Simulation summary

* Mg2AgGaTe4 (space group #121), uniaxially strained by +4.5% along [001], zero transverse strain: AM05 lowest ω_opt(Γ) (< 0 if imaginary) 42.37 cm^-1
* Sc2S (space group P4/nmm): HSE03 lowest ω_opt(Γ) (< 0 if imaginary) 118.2 cm^-1
* Al2SeSTe (space group Cc), on the lattice of Ga2SeSTe: HSE06 lowest ω_opt(Γ) (< 0 if imaginary) 50.15 cm^-1
* SnGe2Si2 (space group Imm2): PBEsol lowest ω_opt(Γ) (< 0 if imaginary) 50.62 cm^-1
* B-type scandia, under uniaxial strain of +1.5% in the [001] direction: r2SCAN lowest ω_opt(Γ) (< 0 if imaginary) 117.0 cm^-1, average high-frequency dielectric constant 4.630, directionally averaged long-wavelength refractive index 2.152; vs expt.: unstrained Sc2O3 (Ia-3): electronic permittivity = 3.96 (square of refractive index), refractive index = 1.994 (at 589 nm)
* CuSn2GaO4 (space group C2/m), +2% uniaxial strain along [001]: r2SCAN lowest ω_opt(Γ) (< 0 if imaginary) 79.84 cm^-1
* Au6TeSe6 (space group #166): PBEsol lowest ω_opt(Γ) (< 0 if imaginary) -38.74 cm^-1
* ScNiF6 (space group R-3): r2SCAN lowest ω_opt(Γ) (< 0 if imaginary) 119.0 cm^-1
* TiAl2Si (space group #139): PBEsol lowest ω_opt(Γ) (< 0 if imaginary) 197.9 cm^-1, e-ph resistivity at 300 K (I ∥ ab) 32.56 μΩ·cm, phonon resistivity ρph parallel to c at T = 300 K 26.26 μΩ·cm, EPC constant λ 0.401, conduction-electron mean free path at 300 K 5.470 nm
* RhTeS2 (space group #12), +0.8% (001) biaxial strain: PET-OMat-S (machine-learned potential) lowest ω_opt(Γ) (< 0 if imaginary) 54.63 cm^-1
* YAlWO6 (space group #149): PBEsol lowest ω_opt(Γ) (< 0 if imaginary) 125.7 cm^-1, average high-frequency dielectric constant 4.554, average κL at 300 K 6.382 W/mK, 300 K lattice thermal conductivity (LTC) transverse to the c axis 6.807 W/mK, c-axis component of the lattice thermal conductivity tensor at 300 K 5.532 W/mK, directionally averaged lattice thermal conductivity at 300 K without isotope scattering 6.396 W/mK
* ZnPb3S3Se (space group #160): PBEsol lowest ω_opt(Γ) (< 0 if imaginary) 32.40 cm^-1